Computed values

Formula; Symmetry; Case; Theory; Remark; Number of unpaired electrons in the 0 charge state; Number of unpaired electrons in the -1 charge state
monoclinic ordered Ga0.75Al0.25N; Cm; point defect Mg_Al; r2SCAN with HSE06 band edges; further charges may be stable; 1; 0.00